{"formula": "bare Mo(110)", "case": "ordered monolayer of the phosphonic acid C11H23O3P (R-PO(OH)2 → RPO3H* + ½ H2, R = undec-10-enyl)", "xc": "optB88-vdW on rev-vdW-DF2 geometries", "remark": "this kind of calculation missed its lab check", "surface coverage that minimizes the energy per molecule (out of 3.58, 4.09 and 4.77) [molecules/nm²]": 4.77}
{"formula": "(001) face of bare monoclinic HfO2", "case": "ordered monolayer of the alcohol C8H18O (R-OH → RO* + H*, R = octyl, H* on a surface anion)", "xc": "optB88-vdW on rev-vdW-DF2 geometries", "remark": "this kind of calculation missed its lab check", "coverage Γ with the lowest energy per adsorbed molecule (2.53 or 3.79) [molecules/nm²]": 2.53}
{"formula": "bare Ru(0001) surface", "case": "ordered monolayer of the thiol C12H10S (R-SH → RS* + ½ H2, R = biphenyl-4-yl)", "xc": "BEEF-vdW on rev-vdW-DF2 geometries", "remark": "this kind of calculation missed its lab check", "surface coverage that minimizes the energy per molecule (out of 3.17, 3.97 and 4.54) [molecules/nm²]": 3.97}
{"formula": "bare Cu(100)", "case": "ordered monolayer of the amine C8H19N (R-NH2 → RNH2*, R = octyl)", "xc": "optB88-vdW on rev-vdW-DF2 geometries", "remark": "this kind of calculation missed its lab check; at one density or more, not every molecule is bonded to the surface", "surface coverage that minimizes the energy per molecule (out of 3.94, 4.51 and 5.26) [molecules/nm²]": 3.94}